Computed values

We ran HSE06 on Ga_{Mg}–Sc_{Mg} in rock-salt MgO (charge +1, spin 1/2, about C2v symmetry, nucleus: Sc with 6 O at 2.09 to 2.12 Å, part of the defect, 3.07 Å from the atom with the most spin) (remark: transition-metal guests' couplings missed their lab check; this charge is never the stable one) and found that its smallest-magnitude principal value of the ⁴⁵Sc hyperfine tensor is 4.31 MHz, its principal ⁴⁵Sc hyperfine coupling constant (second largest in magnitude) is 4.71 MHz, its scandium-45 principal hyperfine parameter of greatest magnitude is 6.23 MHz and its core-polarisation contribution to A_iso(⁴⁵Sc) is 0.61 MHz.